Calculated properties

Si dangling bond (backed by two N and one O) near the interface of SiO2 on Si3N4, 0.7 Å into the amorphous Si3N4 from interface 2, total charge 0, reaction: Si-H → bare Si + H on a nearby anion by HSE06 + transition-state theory with a kT/h prefactor (remark: one path at one site in one model; more than one step, with one saddle converged; not checked against measurements) => log10 of the zero-point-corrected forward rate per second (at 125 °C) -17.1, log10 of the zero-point-corrected forward rate per second (at 400 °C) -4.6, log10 of the zero-point-corrected reverse rate per second (at 125 °C) -8.2, log10 of the zero-point-corrected reverse rate per second (at 400 °C) 0.6
N_2O≡Si dangling bond near the Si(001)/Si4O5N2 interface, 1.9 Å into the amorphous Si4O5N2 from interface 1, total charge 0, reaction: Si-H + HF → Si-F + H2 by r2SCAN+rVV10 + transition-state theory with a kT/h prefactor (remark: one path at one site in one model; not checked against measurements) => log10 of the zero-point-corrected forward rate per second (at 125 °C) -6.0, log10 of the zero-point-corrected forward rate per second (at 400 °C) 2.0, log10 of the zero-point-corrected reverse rate per second (at 125 °C) -22.1, log10 of the zero-point-corrected reverse rate per second (at 400 °C) -7.6
regular Zn-O bond near the a-HfO2/a-InGaZn4O7 interface, 1.9 Å into the amorphous InGaZn4O7 from interface 2, total charge 0, reaction: among the atoms of Zn-O + HF, a step that breaks Zn-O, Zn-F, O-Hf, Hf-O and O-H and forms Zn-F, O-Hf, O-H and Hf-O by HSE06 + transition-state theory with a kT/h prefactor (remark: one path at one site in one model; a more direct path may be much lower; may include a change elsewhere in the stack; not checked against measurements) => log10 of the zero-point-corrected forward rate per second (at 125 °C) -2.2, log10 of the zero-point-corrected forward rate per second (at 400 °C) 4.2, log10 of the zero-point-corrected reverse rate per second (at 125 °C) 2.7, log10 of the zero-point-corrected reverse rate per second (at 400 °C) 7.1
a Si dangling bond (backed by two Si and one Ge) near the interface of HfO2/SiO2 on Si0.5Ge0.5(001) strained to Si, 0.6 Å into the Si0.5Ge0.5 from interface 4, the lower (001) face of Si0.5Ge0.5 against SiO2, total charge 0, reaction: Si• + H2 → Si-H + H by HISS + transition-state theory with a kT/h prefactor (remark: one path at one site in one model; the released atom ends up bonded, not free; more than one step, with one saddle converged; the same calculation in HSE06 missed its lab check) => log10 of the zero-point-corrected forward rate per second (at 125 °C) 1.3, log10 of the zero-point-corrected forward rate per second (at 400 °C) 6.3
a Si dangling bond (backed by three C) near the interface of SiO2 on the polar faces of 4H-SiC (model 2), 0.7 Å into the 4H-SiC from interface 1, the Si face, (0001), of 4H-SiC against SiO2, total charge 0, reaction: Si• + H2 → Si-H + H by r2SCAN + transition-state theory with a kT/h prefactor (remark: one path at one site in one model; the same calculation in HSE06 missed its lab check) => log10 of the zero-point-corrected forward rate per second (at 125 °C) 7.5, log10 of the zero-point-corrected forward rate per second (at 400 °C) 9.9
Si dangling bond (two Si and one O back bonds) near the interface of HfO2 on Si(001) with a SiO2 interlayer, 0.6 Å into the Si from interface 1, the upper (001) face of Si against SiO2, total charge 0, reaction: Si-F + H2O → Si-OH + HF by HISS + transition-state theory with a kT/h prefactor (remark: one path at one site in one model; not checked against measurements) => log10 of the zero-point-corrected forward rate per second (at 125 °C) -3.3, log10 of the zero-point-corrected forward rate per second (at 400 °C) 3.5, log10 of the zero-point-corrected reverse rate per second (at 125 °C) -24.7, log10 of the zero-point-corrected reverse rate per second (at 400 °C) -9.1
Si DB backed by three O atoms near the Si0.75Ge0.25(110)/SiO2 interface, Si0.75Ge0.25 strained to Si, 4.3 Å into the amorphous SiO2 from interface 2, total charge +1, reaction: Si-H + H on an anion → bare Si + H2 by HSE06 + transition-state theory with a kT/h prefactor (remark: one path at one site in one model; this method missed its lab check) => log10 of the zero-point-corrected forward rate per second (at 125 °C) 2.8, log10 of the zero-point-corrected forward rate per second (at 400 °C) 7.1, log10 of the zero-point-corrected reverse rate per second (at 125 °C) 11.0, log10 of the zero-point-corrected reverse rate per second (at 400 °C) 12.0
Si•(Si₂Ge) dangling bond near the HfO2/SiO2/Si0.75Ge0.25(001) interface with the Si0.75Ge0.25 held to the Si in-plane lattice, 0.4 Å into the Si0.75Ge0.25 from interface 1, the upper (001) face of Si0.75Ge0.25 against SiO2, total charge 0, reaction: Si-H → H in one of that atom's back bonds by HSE06 + transition-state theory with a kT/h prefactor (remark: one path at one site in one model; this method missed its lab check) => log10 of the zero-point-corrected forward rate per second (at 125 °C) -8.0, log10 of the zero-point-corrected forward rate per second (at 400 °C) 0.8, log10 of the zero-point-corrected reverse rate per second (at 125 °C) 9.5, log10 of the zero-point-corrected reverse rate per second (at 400 °C) 11.1